formula & symmetry & case & theory & result \\
\hline
La2NiAl8 & P4/mmm & +3.38% shear strain between [001] and [110] & SevenNet-0 (machine-learned potential) & strain-induced change in total energy 9.778 meV atom⁻¹; shearing stress (τ) 1.025 GPa \\
ordered Sn$_{0.5}$Si$_{0.5}$O$_2$ & Cmmm & -1.5% biaxial strain in the (001) plane & rev-vdW-DF2 & strain-induced change in total energy 5.710 meV atom⁻¹; direction-averaged in-plane stress σ$_{ip}$ (positive for tension) -6.087 GPa \\
ordered Zn$_{0.5}$Hg$_{0.5}$S & P$\bar{4}$m2 & -0.75% uniaxial strain along [100] & SevenNet-0 (machine-learned potential) & strain-induced change in total energy 0.226 meV atom⁻¹; σ$_{uniaxial}$ (tensile > 0) -0.415 GPa \\
Ta$_3$VO$_{10}$ & Pm & +0.8% biaxial strain in the (001) plane & GGA-PBE & strain-induced change in total energy 1.113 meV atom⁻¹; direction-averaged in-plane stress σ$_{ip}$ (positive for tension) 1.828 GPa \\
HfTiSi4 & Amm2 & -1% uniaxial strain along [001] & GGA-PBE & strain-induced change in total energy 0.782 meV atom⁻¹; σ$_{uniaxial}$ (tensile > 0) -1.513 GPa \\
WMoS$_2$Se$_2$ & P$\bar{6}$m2 & +1% biaxial strain in the (0001) plane, other dimensions held & GFN1-xTB (tight binding) & strain-induced change in total energy 2.199 meV atom⁻¹; direction-averaged in-plane stress σ$_{ip}$ (positive for tension) 1.895 GPa \\
Pt2TlS3 & P-3m1 & -1.5% biaxial strain in the (0001) plane & GGA-PBE & strain-induced change in total energy 3.686 meV atom⁻¹; direction-averaged in-plane stress σ$_{ip}$ (positive for tension) -1.662 GPa \\
Mn3TeO6 & R-3 & +1% uniaxial strain along [11-20] & MACE-MPA-0 (machine-learned potential) & strain-induced change in total energy 0.525 meV atom⁻¹; σ$_{uniaxial}$ (tensile > 0) 1.327 GPa \\
Cs$_2$GeCl$_6$ & Fm$\bar{3}$m & -2.25% biaxial strain in the (001) plane, other dimensions held & GGA-PBEsol & strain-induced change in total energy 3.263 meV atom⁻¹; direction-averaged in-plane stress σ$_{ip}$ (positive for tension) -0.701 GPa \\
Sr$_2$RuTaO$_6$ & P4/mmm & +1.6% biaxial strain in the (001) plane, other dimensions held & SevenNet-0 (machine-learned potential) & strain-induced change in total energy 7.750 meV atom⁻¹; direction-averaged in-plane stress σ$_{ip}$ (positive for tension) 5.724 GPa \\
ZrHfO4 & P-4m2 & +2% biaxial strain in the (001) plane & GGA-PBE & strain-induced change in total energy 14.64 meV atom⁻¹; direction-averaged in-plane stress σ$_{ip}$ (positive for tension) 10.18 GPa \\
beta-Si$_3$N$_4$ & - & +1.5% shear strain between [11-20] and [1-100] & SevenNet-0 (machine-learned potential) & strain-induced change in total energy 0.813 meV atom⁻¹; shearing stress (τ) 1.650 GPa \\
B20 CoSi & P213 & -1% biaxial strain in the (001) plane & GGA-PBEsol & strain-induced change in total energy 3.111 meV atom⁻¹; direction-averaged in-plane stress σ$_{ip}$ (positive for tension) -4.654 GPa \\
C & Fd$\bar{3}$m & -1% uniaxial strain along [110] & r²SCAN & strain-induced change in total energy 2.138 meV atom⁻¹; σ$_{uniaxial}$ (tensile > 0) -12.28 GPa \\
InGaPSb & Pmm2 & +1% biaxial strain in the (001) plane & LDA & strain-induced change in total energy 1.467 meV atom⁻¹; direction-averaged in-plane stress σ$_{ip}$ (positive for tension) 0.891 GPa \\
ordered Si$_{0.5}$Ge$_{0.5}$O$_2$ & Cmmm & +3% uniaxial strain along [001] & GGA-PBE & strain-induced change in total energy 10.62 meV atom⁻¹; σ$_{uniaxial}$ (tensile > 0) 12.69 GPa \\